Calculated properties

Crystal & Space group & Case & Functional & Remark & Result \\
\hline
amorphous Ga-Zn-O with Ga:Zn = 1:2 & - & O atom (bonded to 1 Ga and 3 Zn; 3.63 Å from the defect) at interstitial H (charge -1; as a hydroxyl; nearest metals Ga at 2.4 Å, Zn at 2.5 Å, Zn at 2.5 Å, Zn at 2.7 Å and Zn at 2.7 Å) & HSE06 on r2SCAN geometries & such values missed their lab check; a learned potential made the glass; metals trap two of the electrons, and in HSE06 such forms are almost never as stable as charge +1; includes a lasting rearrangement of the glass & ¹⁷O NMR quadrupolar coupling parameter C_Q 3.56 MHz \\
thermal ALD of CuAl on Al/Cu-terminated η2-CuAl(001) (axes b < c < a) from Cu(P(CH3)3)Cp, then Al(C2H5)3 & - & doses: 10 Pa for 2 s then 100 Pa for 10 s, with 5 s purges & a mean-field microkinetic model on rev-vdW-DF2 (worse than guessing on published processes) & this model missed its lab check; the precursor already loosens a ligand as it lands; the model has no sink for the precursor's carbon, so any that stays limits growth; growth, off the film's composition, with solid C favoured; the co-reactant alone keeps depositing its own metal & net growth per cycle of aluminum at a deposition temperature of 300 °C 0.70 atoms/nm²; net growth per cycle of copper at a deposition temperature of 300 °C 2.0 atoms/nm² \\
AlF adlayer on the Al-terminated Ni2Al3(10-11) surface & - & 1.21 nm² cell & rev-vdW-DF2 & - & WF at 11.6 per nm² 4.53 eV; WF at 12.4 per nm² 4.67 eV \\
monoclinic zirconia & P2_1/c & Al replacing Zr paired with Sc replacing Zr (Al_Zr–Sc_Zr), charge -1, spin 1/2, about C1 symmetry, nucleus: Zr with 7 O at 2.06 to 2.31 Å, 4.01 Å from the atom with the most spin & DD-PBE0 on HSE06 geometries & this charge is never the stable one & e²qQ/h (⁹¹Zr) -36.7 MHz; Voronoi spin population of the atom 0.000 electrons \\
amorphous In-Zn-O with In:Zn = 5:1 & - & H atom (of a hydroxyl; nearest O at 0.987 and 1.87 Å; its O has In at 2.17 Å (which has 6 O), In at 2.25 Å (6 O), In at 2.25 Å (5 O)) at interstitial H (charge +1; as a hydroxyl; nearest metals In at 2.6 Å, In at 2.7 Å, In at 2.7 Å, In at 2.8 Å and In at 2.8 Å) & HSE06 on r2SCAN geometries & such values missed their lab check, which had only other elements; a learned potential made the glass & ²H C_Q 0.229 MHz; quadrupole asymmetry parameter η 0.02 \\
Ge vacancy near the SiO2/relaxed Si0.25Ge0.75(001) interface & - & 6.1 Å into the Si0.25Ge0.75 from interface 2, at a site bonded to 3 Ge + 1 Si & HISS & one site in one model; not converged with the cell's size; the same calculation in HSE06 missed its lab check & U_eff = E(q+1) + E(q−1) − 2E(q) at q = 0 0.16 eV \\
Ge(111) surface with F termination & - & reaction H(g) + F* → HF(g) (abstraction by a radical) at a surface Ge atom, 1.25 nm² cell & HSE06-D3(BJ)//r2SCAN+rVV10 with a CCSD(T) cluster correction & r2SCAN+rVV10 missed its lab check on barriers & surface reaction barrier from the adsorbed reactant, E_act 0.59 eV; saddle-point energy relative to the separated reactants 0.58 eV; reverse barrier from the adsorbed products 2.36 eV; overall reaction barrier, maximum energy rise from any state to a subsequent state, including product desorption 0.59 eV \\
clean Si(100)-p(2×2) (buckled dimers) + 10.2 Cl/nm² & - & one impact of a neutral 50 eV Ar atom, incident along the normal, aimed at a point 0.1 Å from the middle of the widest gap between the top atoms, on a line that passes 0.29 Å from Cl 1.1 Å below the top and 0.60 Å from Si 3.0 Å below the top, slab at 0 K, at the moment of the greatest force on the projectile & r2SCAN molecular dynamics & one trajectory, not a mean & force acting on the projectile 72.4 eV/Å; internuclear distance between the projectile and the closest Cl atom 1.36 angstrom; projectile kinetic energy 14.15 eV \\
thermal ALD of Ti5Si3 on Si/Ti-terminated Ti5Si3(0001) using Ti(CH3)Cl3 and then SiH3N(CH3)2 & - & doses: 10 Pa for 2 s then 100 Pa for 10 s, with 5 s purges & a mean-field microkinetic model on rev-vdW-DF2 (worse than guessing on published processes) & this model missed its lab check; growth from the precursor alone may be false; the model has no sink for the precursor's carbon, so any that stays limits growth; saturation is unsure, as dense layers rebuild the surface; no growth of Ti5Si3, with solid SiC favoured; that may be false, as this functional puts deposition too far uphill & net growth per cycle of silicon at a deposition temperature of 300 °C 0.00 atoms/nm²; net growth per cycle of titanium at a deposition temperature of 300 °C 0.00 atoms/nm²; net growth per cycle of silicon at a deposition temperature of 400 °C 0.00 atoms/nm²; net growth per cycle of titanium at a deposition temperature of 400 °C 0.00 atoms/nm² \\
reaction NiCp(NO)* → Ni(cyclo[CCHCHCHCH])(NO)* + H* on Al/Ni-terminated NiAl(110) precovered with 12.8 Al per nm² & - & 0.94 nm² cell & harmonic transition-state theory on r2SCAN+rVV10//rev-vdW-DF2 & the same calculation in rev-vdW-DF2 missed its lab check on clean surfaces' barriers; the surface itself rearranges; the barrier may be too low, as DFT didn't follow the whole path; may be too fast, as any rise to the separated fragments isn't counted & log10 k_fwd (s⁻¹) at 200 °C -3.3; log10 k_fwd (s⁻¹) at 300 °C -0.5; log10 k_fwd (s⁻¹) at 400 °C 1.4; log10 of the reactive sticking coefficient at 300 °C 0.0 \\
ferroelectric orthorhombic hafnium oxide & - & La replacing Hf paired with N replacing O (La_Hf–N_O), in its lowest form at each charge & hybrid DFT (HSE06) & the supercell may bias an open shell's anisotropy; a charge isn't stable at this strain; not checked against measurements & Fermi level above EV at which the stable charge state changes between +2 and +1, with -2% biaxial strain in the (001) plane 1.895 eV \\
an extra Co atom in amorphous TiSi2O6 & - & charge -1, Fermi level at mid-gap, mean over cells' lowest sites & HSE06 on r2SCAN geometries & not checked against measurements; a learned potential made the glass; charge or spin leaves the guest in some cells; an electronic state is unsure; this method may prefer other sites & solution energy relative to a free Co atom 0.34 eV \\
O vacancy near the SiO2/polar-GaN interfaces & - & 1.2 Å into the amorphous SiO2 from interface 1, the Ga face, (0001), of GaN against SiO2, total charge 0, reaction: the O vacancy + H2 → 2 H on its cations & RPBE & one path at one site in one model; more than one step, with one saddle converged; not checked against measurements & ETS − E(site⁰) − E(H2, gas) 1.95 eV \\
AlH(CH3)2 + SnCl4 → AlH(CH3)Cl + Sn(CH3)Cl3 (gas-phase ligand exchange) & - & - & ωB97X-D3(BJ) & - & reacting Al-C bond length in reactant 1 1.95 angstrom; Mayer bond order in reactant 1 of the Al–C bond involved in the reaction 1.06; Hirshfeld charge q_Al in reactant 1 0.55 e; separation between the Sn and Cl atoms of the second reactant's reacting bond 2.28 angstrom; MBO of the reacting Sn–Cl bond in reactant 2 1.04; q_Hirshfeld(Sn) in reactant 2 0.56 e \\
antiparallel bilayer of GaSe-type AlSe midway between AbbA BaaB and AbbA CbbC stacking & - & sites lettered from the bottom, anions in capitals & rev-vdW-DF2 & not checked against measurements; sensitive to the choice of valence shells & relative energy with respect to AbbA BaaB stacking 12.72 meV per unit cell; interlayer separation measured between the facing planes of atoms 3.380 angstrom \\
bare Ir(111) & - & band of the skeletal bend at CH bonded to two C and Ir (mixed with the bend of CH bonded to two C and Ir; skeletal bend at Ir bonded to two C and 9 Ir; the highest in wavenumber of 4 such; 2 modes per cell) at the reacting site after the step RuCp2 → Ru(C5H5)* + C5H5*, 1.0 nm² cell & r2SCAN+rVV10 & the product may have lower forms & assigned motion's contribution to the vibrational band 50 % \\
ordered Hf0.5Zr0.5O2 & Pc & Si replacing Hf paired with an O vacancy (Si_Hf–V_O), on the O site with 2 Hf + 2 Zr neighbours at a mean 2.19 Å, net spin 1 μB at charge +1 and 0 μB at charge 0, in a metastable form at charge 0 & DFT (r2SCAN) & one charge is never the lowest (negative U); such barriers missed their lab check, and real ones can be far lower & ΔEb for electron capture, q = +1 (classical, from potential energy curves along the configuration coordinate) 0.03 eV; Marcus electron-capture barrier, q = +1 0.02 eV \\
N2H4* decomposition to NH2NH* + H* over Rh(111) in the presence of coadsorbed ethylcyclopentadienyl (EtCp) at 1.9 nm⁻² & - & 1.57 nm² cell & RPBE//rev-vdW-DF2 & not checked against measurements & reaction energy at infinite separation of the adsorbed species -0.10 eV \\
zinc-blende gallium phosphide & F-43m & Mg replacing Ga paired with Zn replacing Ga (Mg_Ga–Zn_Ga), charge -1, spin 1/2, about Cs symmetry, nucleus: Zn with 4 P at 2.34 to 2.40 Å, part of the defect, 2.36 Å from the atom with the most spin & hybrid DFT (HSE06) & probably depends on the cell's size; the isotropic part lacks core polarization & isotropic hyperfine coupling constant of ⁶⁷Zn -18.5 MHz; axial hyperfine parameter b(⁶⁷Zn) (where A∥ = a + 2b) 3.44 MHz \\
bare Pt(111) & - & Cl atom (in Cl3Ti; bonded to Ti) of the adsorbed product of the step TiCl4 → TiCl3* + Cl*, coverage 0.94 per nm² & PBEsol ΔSCF on r2SCAN+rVV10 geometries & its lab check passed, but had no case like this; the program warned about the relaxation's electronic state; the product may have lower forms & binding energy of the Cl 2p3/2 photoemission line (zero at the Fermi level, calibrated using one measured line) 198.02 eV \\
amorphous In-Ga-Zn oxide (In:Ga:Zn = 2:1:3) & - & O atom (neighbours Zn at 1.92 Å (which has 4 O), Ga at 2.07 Å (5 O), Zn at 2.24 Å (5 O), In at 2.30 Å (5 O), In at 2.34 Å (5 O); 2.88 Å from the defect) at an O vacancy (charge +2; the missing O was bonded to 3 In and 1 Zn; nearest metals In at 2.3 Å, In at 2.3 Å, In at 2.4 Å, Zn at 2.8 Å and Zn at 3.3 Å) & HSE06 on r2SCAN geometries & such values missed their lab check; a learned potential made the glass & ¹⁷O NMR quadrupolar coupling parameter C_Q -1.06 MHz; quadrupole asymmetry parameter η 0.80 \\
ZrSiO4 (zirconium silicate) & I4_1/amd & F replacing O paired with N replacing O (F_O–N_O), charge +1, spin 1/2, about Cs symmetry, nucleus: O with 1 Si at 1.62 Å and 2 Zr at 2.13 to 2.28 Å, 2.85 Å from the atom with the most spin, mean of 2 alike & PBEsol on HSE06 geometries & - & isotropic ¹⁷O HFCC -1.27 MHz; ¹⁷O anisotropic hfi parameter (A∥ − a)/2 -3.29 MHz; electric quadrupole interaction constant eQV_zz/h of O-17 -2.44 MHz; Voronoi spin population of the atom 0.019 electrons \\
hydroxylated wurtzite ZnO(0001) (5.6 bridging OH/nm²) & - & O atom (in C2H7OSn; bonded to H and Sn, and to Zn of the surface; donating an H bond to O) of the adsorbed product of the step O-SnMe3* + H2O → O-SnMe2(OH)* + CH4 (earlier: SnMe4 binds at O-H and loses Me as CH4), coverage 0.92 per nm² & r2SCAN ΔSCF on r2SCAN+rVV10 geometries & its lab check passed, but had no case like this; the slab has an unscreened polarization field; the slab's own field lowers the top's lines by roughly 0.2 eV against the substrate's; the product may have lower forms & O 1s core-level binding energy (CLBE, from the surface's pre-adsorption vacuum level, aligned to one measured peak) 534.46 eV; O 1s relative binding energy (substrate line set to zero) 1.19 eV; ΔBE_initial(O 1s) vs. substrate peak 0.44 eV \\
reaction Ti(N(CH3)2)3(Cp)* + H* → Ti(N(CH3)2)3* + CpH* on N/Ti-terminated TiN(100) & - & - & RPBE//rev-vdW-DF2 & this method puts whole depositions too far uphill & reaction energy at infinite separation of the adsorbed species -1.26 eV \\
an NbOI2-type monolayer of TaOClBr (Cl above, Br below) & - & relaxed from a polar start & r2SCAN+rVV10 & not checked against measurements; it has no polar well & thickness between the outermost atomic planes 4.08 angstrom; change in electrostatic potential from the vacuum below to the vacuum above -0.435 V \\
the gas-phase dissociative ionization e⁻ + Cu(nacnac)(PF3) → Cu(nacnac)⁺ + PF3 + 2 e⁻ & - & nacnac: N,N'-dimethyl-2,4-pentanediiminato & PBE0-D3(BJ)//ωB97X-D3(BJ) & not checked against measurements & Eth (thermochemical, 0 K) 7.94 eV \\
I adatom on Ru(0001) at an initial EtCp coverage of 1.9 nm⁻² & - & 1.59 nm² cell & rev-vdW-DF2 & this method missed its lab check on clean surfaces & adsorption energy, with more negative values meaning stronger binding -3.56 eV \\
substitutional Se on the site of a threefold N with three Ga neighbours, near the interface between Al2SiO5 and GaN(0001) & - & 1.2 Å into the GaN from interface 2, the N face, (000-1), of GaN against Al2SiO5 & DFT (r2SCAN) & one site in one model; a metastable level in HSE06; includes a wider rearrangement of the stack; the carrier is trapped on other atoms nearby; the same calculation in HSE06 missed its lab check & ε(+1/0) − E_VBM, GaN 0.38 eV \\
2H-MoTe2:Re (P63/mmc, [Re] = 4.1×10²⁰ cm⁻³, 3.12% of Mo sites) & - & bulk layered crystal, periodic array of neutral dopants, at the undoped r2SCAN+rVV10 lattice, site symmetry mm2, no spin-orbit coupling & LAK on r2SCAN+rVV10 geometries & not checked against measurements; another form is close in energy, and other methods may prefer it & doped-to-undoped conduction band velocity ratio at the filling level for one electron per dopant, corrected for supercell band folding 0.98; conduction-band spectral weight after unfolding, at the energy one electron per impurity atom would reach 91 %; Re-projected weight of the conduction band at the EF expected for one electron per dopant 3.2 %; fraction of the conduction band on the replaced host atom prior to doping, at the filling level for one electron per dopant 2.3 % \\
parallel-plate capacitor of wurtzite-type Al0.67Sc0.33N(0001) with both Mo(110) plates grounded & - & 8 cation planes thick, ordered alloy with zigzag chains of the rarer cation, bcc Mo strained to fit the film, abrupt single-domain model, with 1/3 N removed for each outermost cation at its top interface, polarized toward the top interface & r2SCAN+rVV10 & not checked against measurements & out-of-plane internal field E_int in the film (positive if parallel to the polarization) -0.3 MV/cm \\
beta-silicon nitride & - & Mg replacing Si paired with P replacing Si (Mg_Si–P_Si), charge 0, spin 1/2, about C1 symmetry, nucleus: N with 2 Si at 1.74 Å and 1 Mg at 2.00 Å, with the most spin & hybrid DFT (HSE06) & - & ¹⁴N Fermi contact hyperfine constant 24.0 MHz; dipolar hyperfine coupling T of ¹⁴N (A∥ = A_iso + 2T) 36.0 MHz; ¹⁴N NQCC 5.03 MHz; η 0.70; Voronoi spin population of the atom 0.747 electrons; local s-channel spin population (PAW-sphere projection) 0.018 electrons \\
amorphous mixed oxide of indium, gallium and zinc in the atomic proportions 1:2:1 & - & O atom (neighbours Ga at 1.85 Å (which has 4 O), Ga at 1.86 Å (4 O), Zn at 2.00 Å (4 O); 3.36 Å from the defect) at an O vacancy (charge +2; the missing O was bonded to 2 Ga and 1 Zn; nearest metals Zn at 2.1 Å, Ga at 2.3 Å, Ga at 2.9 Å, Ga at 3.0 Å and Zn at 3.7 Å), 1 eV broadening, energy scale calibrated to ZnO's measured peak & LAK with a full core hole on r2SCAN geometries & not checked against measurements; a learned potential made the glass & O K-edge XANES peak height (absolute cross section, peak 1 of 3) 1.08 Mb; σ_abs at O K-edge peak 2 of 3 0.87 Mb; O K-edge NEXAFS cross section at the 3rd of 3 maxima 0.36 Mb \\